the NH3-assisted hydrolysis of the Si–H bond in SiF3-H in aqueous solution (3 further explicit waters, etchant at 1 mol/L, associative path) was studied in ωB97M-V/C-PCM//B3LYP-D4 (remark: this method missed its lab check; the change with temperature is unreliable), where its lg(k/s⁻¹) per bond from Eyring theory at 80 °C and c(etchant) = 1 mol/L equals -1.4.
Within LAK on r2SCAN geometries, an O atom (bonded to 2 Ga and 1 Zn; 2.16 Å from the defect) at interstitial H (charge +1; as a hydroxyl; nearest metals Ga at 2.4 Å, Zn at 2.6 Å, Ga at 2.7 Å, Zn at 2.9 Å and Ga at 3.1 Å) in amorphous gallium-zinc oxide (1:1 Ga:Zn) (remark: such values missed their lab check; a learned potential made the glass; the sign means little, as η is near 1) is found to have a ¹⁷O C_Q of 2.71 MHz.
Within r2SCAN+rVV10, the band of the symmetric N-H stretch of weakly hydrogen-bonded NH2 bonded to Ga and Hf (one mode per cell) at the reacting site after the step N-H* + HfCl4 → N-HfCl3* + HCl on GaN(10-10), with one NH2 on each top Ga and one H on each top N (1.0 nm² cell) (remark: the product may have lower forms) is found to have a harmonic frequency of 3395 cm⁻¹ and a harmonic frequency with H replaced by D of 2455 cm⁻¹.
Within r2SCAN with semicore states, an In atom (bonded to 6 O at 2.02 to 2.38 Å) in amorphous indium-gallium oxide (3:1 In:Ga) (defect-free, quenched sample 8) (remark: such values missed their lab check, which had only other elements; a learned potential made the glass) is found to have a QCC C_Q for In-115 of -332 MHz.
an adsorbed N atom on the Ru(10-11) surface (1.5 N atoms/nm², most stable site) was studied in rev-vdW-DF2 (remark: this method missed its lab check on pure metals), where its adsorption energy for NH3(g) + * → N* + 3/2 H2(g) (negative if exothermic) equals -0.35 eV.
A complex of zinc replacing gallium and a hydrogen interstitial defect (Zn_Ga–H_i) in CuAu-I ordered In0.5Ga0.5As in No. 115 (In and Ga in alternate (001) planes (the real alloy is mostly random), charge 0, Cs symmetry, local vibrational mode: the highest of 3, mainly a stretch of As-H) was studied in r2SCAN meta-GGA, where its mode kinetic energy fraction on the defect H equals 0.99 and its angle between the c axis and the displacement of the defect H atom equals 51 deg.
The etch step (*C)3Si• + CHF3(g) → (*C)3SiF + CHF2(g) (the dangling bond taking F from CHF3) on H-terminated 4H-SiC(0001) (one H per surface Si atom) (0.98 nm² cell) was studied in r2SCAN+rVV10 (remark: on the hexagonally stacked one of this polytype's two terraces), where its slab HOMO energy vs. vacuum after reaction, with any gas-phase product removed equals -6.31 eV, its vacuum-aligned lowest unoccupied level of the product slab, free of gaseous products equals -3.49 eV and its shift in the out-of-plane dipole per cell relative to the pre-step surface (positive toward vacuum, after reaction and loss of any volatile product) equals -0.10 e Å.
An In atom (bonded to 6 O; 3.96 Å from the defect) at an O vacancy (charge 0; the missing O was bonded to 2 Ga; nearest metals Ga at 1.7 Å, Ga at 1.7 Å, Zn at 2.7 Å, Ga at 2.9 Å and Zn at 3.1 Å) in amorphous In-Ga-Zn oxide (In:Ga:Zn = 1:4:1) was studied in HSE06 on r2SCAN geometries (remark: such values missed their lab check, which had only other elements; a learned potential made the glass), where its QCC C_Q for In-115 equals 266 MHz.
One impact of a neutral 25 eV Ar atom on β-Si3N4(0001) with 6.0 Si-H and 6.0 NH per nm² (incident along the normal, on a line that passes 0.10 Å from H 0.6 Å above the top and 0.53 Å from N 0.2 Å below the top, slab at 0 K, depths below the host's highest atom, negative above it) was studied in r2SCAN molecular dynamics (remark: one trajectory, not a mean), where its ΔE_pot at 42.2 fs equals 15.22 eV, its ΔE_pot at 63.5 fs equals 15.75 eV, its ΔE_pot at 101.6 fs equals 11.18 eV, its ΔE_pot at 130.4 fs equals 7.71 eV, its ΔE_pot at 143.7 fs equals 6.96 eV and its ΔE_pot at 170.3 fs equals 6.77 eV.
Within ωB97M-V without VV10//ωB97X-D3(BJ), gaseous CoCl2(thf) (name: dichloro(tetrahydrofuran)cobalt) (remark: not checked against measurements) is found to have a mean electronic polarisability at zero frequency of 15.7 Å^3.
magnesium and zirconium co-doped AlN, hexagonal BN-like polymorph with planarity enforced, 8.33% and 8.33% of cation sites respectively (clamped to the wurtzite phase's (0001) plane at 0% biaxial strain, one quasi-random Al40Mg4Zr4N48 cell) was studied in r2SCAN+rVV10, where its effective coordination number (ECN) of N equals 3.5 and its mean bond length at N sites equals 1.856 angstrom.
Within rev-vdW-DF2, (CH3)2NNH2(a) → N(CH3)2(a) + NH2(a) on Mo(110) precovered with 1.8 × 10¹⁴ CH2CHCHCH2/cm² (1.12 nm² cell) (remark: this method missed its lab check on clean surfaces' barriers; the layer has a lower arrangement that the search missed) is found to have an intrinsic activation energy of the surface step, from the adsorbed reactant of 0.18 eV and a change in apparent activation energy relative to the clean surface, both measured from the gas phase of 0.24 eV.
An ordered monolayer of the alcohol C12H26O (R-OH → RO* + ½ H2, R = dodecyl) on pristine Al(111) (4.84 molecules per nm², 1 per cell) was studied in rev-vdW-DF2 (remark: this kind of calculation missed its lab check), where its monolayer thickness (top atom of the uncoated surface to top atom of the molecules, excluding H) equals 14.0 angstrom.
Within HSE06 hybrid DFT, a complex of gallium replacing aluminum and germanium replacing aluminum (Ga_Al–Ge_Al) in α-Al2O3 in No. 167 (charge 0, spin 1/2, about C3 symmetry, nucleus: Ge with 6 O at 1.97 to 2.12 Å, part of the defect and with the most spin) (remark: this charge is never the stable one; the isotropic part lacks core polarization) is found to have an isotropic component of the germanium-73 hyperfine tensor of -1644 MHz and a b(⁷³Ge) (hyperfine tensor with A∥ = a + 2b) of -0.49 MHz.
A complex of fluorine replacing oxygen and lanthanum replacing zirconium (F_O–La_Zr) in zircon-type O4SiZr (charge -1, spin 1/2, about Cs symmetry, nucleus: Zr with 7 O at 2.14 to 2.35 Å and 1 F at 2.38 Å, with the most spin) was studied in HSE06 hybrid DFT (remark: not checked against measurements; this charge is never the stable one), where its ⁹¹Zr quadrupole coupling constant CQ equals -48.8 MHz and its η equals 0.66.
The adsorbed product of the step Cr(CO)6 → Cr(CO)5* + CO on (101) surface of α-cristobalite SiO2 with a single-silanol density of 4.9 nm⁻² (coverage 0.61 per nm²) was studied in r2SCAN on r2SCAN+rVV10 geometries (remark: the product may have lower forms), where its ΔE_vac (adsorbate-covered minus adsorbate-free surface) equals 0.32 eV.
Within PBE0-D3(BJ)/SMD//B3LYP-D4, Ge–Si bond cleavage in Ge(SiH3)3-SiH3 (SiGe cluster model) by OH⁻ and N(CH3)4⁺ in aqueous solution (3 further explicit waters, etchant at 1 mol/L, its parts already together, direct path with no adduct) (remark: this method missed its lab check; in ωB97M-V/SMD it lies below a neighboring minimum, so is no barrier from that side) is found to have a ΔG(TS1) vs. separated reactants (Ge-O forms, Ge-Si breaks, 25 °C) of 117.9 kJ mol⁻¹.
the Langmuir–Hinshelwood step Ir(CH2CHCH2)(CO)3* + O* → Ir(CH2CHCH2)(CO)2* + CO2* on the (211) surface of Ir precovered with 7.7 O per nm² (1.82 nm² cell) was studied in harmonic transition-state theory on rev-vdW-DF2 (remark: this method missed its lab check on clean surfaces' barriers; an adsorbed state may be short-lived; it may split as it lands; the barrier may be too high, as the path starts above the reactants' lowest state; a lower path, on which other bonds change too, may exist; may be too fast, as any rise to the separated fragments isn't counted), where its log10 of the site-normalized forward rate constant in s⁻¹ at unit coverages, 200 °C equals 0.8, its log10 of the site-normalized forward rate constant in s⁻¹ at unit coverages, 300 °C equals 2.7 and its log10 of the site-normalized forward rate constant in s⁻¹ at unit coverages, 400 °C equals 4.1.
Within r2SCAN meta-GGA, Zn2SnO4 (P4122) with Zr on 6.25% of the Zn sites (1.5×10²¹ cm⁻³) (periodic array of neutral dopants, site beside 6 O, at the undoped r2SCAN lattice, site symmetry 2, no spin-orbit coupling) (remark: not checked against measurements; another form is close in energy, and other methods may prefer it) is found to have an average energy of the resonant Zr d level in the conduction band (VBM = 0) of 4.72 eV, a minimum energy E_min of the Zr d-derived band in the CB (vs. VBM) of 4.25 eV, an upper limit of the conduction-band Zr d level above the valence band maximum (VBM) of 5.06 eV, a fractional occupation of the Zr d level in the conduction band of 0.0 % and a percentage zirconium character of the resonant Zr d level in the conduction band of 57 %.
Within ωB97M-V//r2SCAN+rVV10, the reaction Al* + 3 F* + 3 SiI4(g) → Al vacancy + AlI3(g) + 3 SiFI3(g) at a top Al atom (originally bonded to 5 F) on α-AlF3(11-20) (1.39 nm² cell) (remark: r2SCAN+rVV10 missed its lab check on which materials etch) is found to have an energy of the overall reaction per atom removed of 3.30 eV.
gaseous GeH(OH)3 (name: trihydroxygermane) was studied in binary-encounter-Bethe (BEB) theory on G0W0 levels//ωB97X-D3(BJ) (remark: not checked against measurements), where its total electron-impact ionization cross section at 100 eV equals 9.19 Å², its total electron-impact ionization cross section at 200 eV equals 7.71 Å², its total electron-impact ionization cross section at 500 eV equals 4.73 Å² and its total electron-impact ionization cross section at 1000 eV equals 2.91 Å².
Zinc replacing antimony (Zn_Sb) in stibnite S3Sb2 in No. 62 (on the 4c site with 6 S neighbours at a mean 2.84 Å) was studied in HSE06 hybrid DFT (remark: not checked against measurements), where its ε(1+/1-) − Ev equals 0.61 eV and its Ec − ε(1+/1-) equals 1.23 eV.
Within r2SCAN meta-GGA, an O atom (bonded to 1 Al at 1.77 Å and 3 Mo at 2.08 to 2.22 Å; 3.2 Å from the defect's centre; 1.3 Å outside the electrode's outer plane) at C on O's site (0.9 Å outside the electrode's outer plane) in a stack of Mo(110)/amorphous Al2O3/Mo(110) with an excess of 6.2 O atoms nm⁻² (remark: one small model of the interface; the stack has a lower, rebuilt form; includes a wider rearrangement of the stack; atoms move off their sites) is found to have a topological (Bader) charge of O in the ground state of -1.39 e.
Within r2SCAN+rVV10 on rev-vdW-DF2 geometries, an ordered monolayer of the thiol C7H8S (R-SH → RS* + H*, R = benzyl, H* on a surface anion) on bare monoclinic WO3(001) (remark: not checked against measurements; a small difference, which magnifies errors; at one density or more, protons moved, so the layer isn't quite the equation's product) is found to have a reaction energy ΔEr per molecule inserted into the monolayer (from 1.84 to 3.69 molecules/nm², negative if downhill) of -1.6 eV.
Within HSE06 hybrid DFT, a germanium monovacancy near the interface of SiO2 with the (001) face of germanium (7.7 Å into the Ge from interface 1, at a site bonded to 4 Ge) (remark: one site in one model) is found to have a spin-only total magnetic moment of the supercell, charge state -2 of 0.00 Bohr magnetons and a shortest Ge···Ge separation across the vacancy, charge state -2 of 3.12 angstrom.
Within DD-PBE0 on HSE06 geometries, Ir on Ga's site in beta-Ga2O3 in C2/m (charge +1, spin 1/2, on the Ga site with 6 O at a mean 2.00 Å, about Cs symmetry, nucleus: Ga with 6 O at 1.92 to 2.10 Å, 3.1 Å from the atom with the most spin, mean of 2 alike) (remark: the isotropic part lacks core polarization) is found to have an A_iso(⁶⁹Ga) of -9.03 MHz and an anisotropic part (A∥ − a_iso)/2 of the ⁶⁹Ga hyperfine interaction of 0.42 MHz.
Within r2SCAN on r2SCAN+rVV10 geometries, a surface Cl atom (bonded to Zn of the adsorbate; 2.7 Å above the adsorbate-free surface's top heavy atom) beside reacted ZnMe2 (split into CH3ClZn (with Cl from the slab, with no bond to the surface) and CH3 (on Si)) on chlorine-passivated Si(100)-2×1 surface with a single Cl on every dimer atom (coverage 0.85 per nm²) (remark: other products may be lower) is found to have a Q_Bader of Cl (ground state) of -0.59 e and a QTAIM charge of Cl in the presence of the core hole, including the hole's charge of 0.12 e.
Within binary-encounter-Bethe (BEB) theory on G0W0 levels//ωB97X-D3(BJ), gaseous GeBr (name: bromogermylidyne radical) (remark: not checked against measurements) is found to have an electron energy at which the ionization cross section peaks of 52 eV.
Within r2SCAN with semicore states, a Zn atom (bonded to 4 O at 1.90 to 2.00 Å) in amorphous indium-zinc oxide (1:1 In:Zn) (defect-free, quenched sample 6) (remark: such values missed their lab check; a learned potential made the glass) is found to have a C_Q(⁶⁷Zn) of 17.7 MHz.
O-site N in amorphous In-Ga mixed oxide ([In]:[Ga] = 1:5) (charge +1, as N bonded to an O, with O bonded to Ga at 1.80 Å, and N bonded to Ga at 1.85 Å, Ga at 1.89 Å) was studied in r2SCAN meta-GGA (remark: a learned potential made the glass), where its R_O-N equals 1.534 angstrom, its highest defect-mode frequency in the harmonic, fixed-host approximation equals 798 cm⁻¹, its AIM charge q(O) of that atom equals -0.86 e and its AIM charge q(N) of that atom equals -0.90 e.
Within r2SCAN meta-GGA, a Zn atom (neighbours O at 1.96, 2.01, 2.11, 2.15 and 2.30 Å; nearest metal Ga at 2.86 Å; 4.2 Å from the defect) at an O vacancy holding one H (charge 0; as H on metal; the missing O was bonded to 2 Ga and 1 Zn; nearest metals Ga at 1.8 Å, Ga at 1.9 Å, Zn at 3.3 Å, Ga at 3.3 Å and Ga at 3.3 Å) in amorphous gallium-zinc oxide (2:1 Ga:Zn) (remark: not checked against measurements; a learned potential made the glass; the structure isn't a minimum in HSE06; it may ionize in a larger cell; the isotropic part lacks core polarization; this form is never the stable one in HSE06) is found to have an isotropic ⁶⁷Zn hyperfine coupling constant of 13.5 MHz, a ⁶⁷Zn hyperfine coupling Axx (smallest-magnitude principal value) of 13.0 MHz, a ⁶⁷Zn hyperfine principal value (intermediate in magnitude) of 13.3 MHz and a largest-magnitude principal value of the ⁶⁷Zn hyperfine tensor of 14.2 MHz.
Within r2SCAN ΔSCF on r2SCAN+rVV10 geometries, a Si atom (bonded to N and 3 C) of intact adsorbed SiMe3(NMe2) on pristine Pd(111) (coverage 0.95 per nm²) (remark: not checked against measurements) is found to have a core-level Si 2p3/2 binding-energy shift (relative to Si bonded to N and 3 C in gaseous SiMe3(NMe2), after adding the adsorbate-free surface's work function) of 0.09 eV, an initial-state part of the Si 2p3/2 shift (relative to Si bonded to N and 3 C in gaseous SiMe3(NMe2), after adding the adsorbate-free surface's work function) of 1.89 eV and a final-state (screening) part of the Si 2p3/2 shift (relative to Si bonded to N and 3 C in gaseous SiMe3(NMe2), after adding the adsorbate-free surface's work function) of -1.80 eV.